Simulation summary

1. reaction Rh(acac)3* → Rh(CH3C(O)CHC(CH2)O)(acac)2* + H* on Si-terminated MnP-type RhSi(011) (axes b < a < c), acac: acetylacetonate: harmonic transition-state theory on r²SCAN+rVV10//rev-vdW-DF2 (remark: the same calculation in rev-vdW-DF2 missed its lab check on barriers; the barrier may be too low, as DFT didn't follow the whole path) log₁₀ of the forward rate constant k_f (s⁻¹) at 200 °C 5.1, log₁₀ of the forward rate constant k_f (s⁻¹) at 300 °C 6.4, log₁₀ of the forward rate constant k_f (s⁻¹) at 400 °C 7.3, base-10 logarithm of the per-site reverse rate constant in s⁻¹ at 300 °C and unit coverages -13.2, log10 of the reactive sticking coefficient at 300 °C 0.0